At the RPA@r2SCAN level, F₆InSb (R3̄, rhombohedral) shows an E_f of -2.43 eV/atom.
According to DFT-r2SCAN, Co4HfZrGe4 (Cmmm) has an E_f of -0.38 eV/atom.
At the RPA@r2SCAN level, MoN₃Sc (Pmc2₁, orthorhombic) shows an E_f of -0.72 eV/atom.
At the PET-MAD-S 1.6 (machine-learned potential) level, AsBa₄Br₂Rh (P2/m, monoclinic) shows an E_f of -1.56 eV/atom.
At the DFT-HSE06 level, AlN₄Sc₂Y (P4mm, tetragonal) shows an E_f of -1.63 eV/atom.
According to rVV10, ClCu₂HO (P4mm, tetragonal) has an E_f of -0.52 eV/atom.
According to DFT-HSE06, NbTa2Mo (F-43m) has an E_f of -0.05 eV/atom.
According to DFT-r2SCAN, AgAl₃Y₄ (Pmmm, orthorhombic) has an E_f of -0.43 eV/atom.
At the DFT-PBEsol level, CdSnPSb (I212121) shows an E_f of 0.00 eV/atom.
According to DFT-r2SCAN, BrCl₄Cs₂ITh (I4mm, tetragonal) has an E_f of -2.33 eV/atom.
According to DFT-PBEsol, Co₄Nb₃Si₄Ta (P4̄3m, cubic) has an E_f of -0.70 eV/atom.
According to DFT (LDA), Pb4Se2STe (Cmmm) has an E_f of -0.49 eV/atom.
At the DFT-PBEsol level, GeHfIrLi (F4̄3m, cubic) shows an E_f of -0.75 eV/atom.
According to DFT-HSE06, CGaNSi (P3m1, trigonal) has an E_f of -0.49 eV/atom.
At the PBEsol+D3(BJ) level, CsClI6 (R-3m) (remark: doubtful: it includes the strain energy of another functional's geometry) shows an E_f of -0.86 eV/atom.
At the DFT (LDA) level, BePRb (P6̄m2, hexagonal) shows an E_f of -0.43 eV/atom.
At the DFT-PBEsol level, AlInSe₂ (C2/c, monoclinic) shows an E_f of -0.64 eV/atom.
At the DFT-PBEsol level, GaN₈Sc₇ (P4/mmm, tetragonal) shows an E_f of -1.81 eV/atom.
At the DFT (LDA) level, SSeTi (P3m1, trigonal) (remark: doubtful: it includes the strain energy of another functional's geometry) shows an E_f of -1.29 eV/atom.
At the DFT-r2SCAN level, C₂HfMo (R3m, rhombohedral) shows an E_f of -0.59 eV/atom.
At the SOGGA level, LaO₃Sc (P6̄m2, hexagonal) shows an E_f of -3.22 eV/atom.
According to AM05, CdCu₆Si (P6̄m2, hexagonal) has an E_f of -0.02 eV/atom.
According to DFT-PBEsol, Cu₄Sb₁₀Sn (R3m, rhombohedral) has an E_f of 0.24 eV/atom.
At the DFT-r2SCAN level, Al₅Sb₃Se₃ (Pmm2, orthorhombic) shows an E_f of -0.56 eV/atom.
According to r2SCAN+SOC, Cu₄PdTa (F4̄3m, cubic) (remark: doubtful: it includes the strain energy of another functional's geometry) has an E_f of -0.09 eV/atom.
According to DFT-r2SCAN, B₄Rh₂Ta (Immm, orthorhombic) has an E_f of -0.56 eV/atom.
At the PET-MAD-S 1.6 (machine-learned potential) level, Fr2RbBiH3F3 (Fmm2) shows an E_f of -1.41 eV/atom.
According to r2SCAN+rVV10, I₂O₂Sn₃ (C2/m, monoclinic) has an E_f of -0.89 eV/atom.
At the rSCAN level, H₃Na₂Rb (Immm, orthorhombic) shows an E_f of -0.25 eV/atom.
At the PET-OMAD-S+D3(BJ) (machine-learned potential) level, In₂N₄SnZn (I4̄, tetragonal) shows an E_f of -0.10 eV/atom.
According to DFT-PBEsol, NiCu2 (I4/mmm) has an E_f of 0.02 eV/atom.
At the WC level, HfO₆SnTi (P312, trigonal) shows an E_f of -2.73 eV/atom.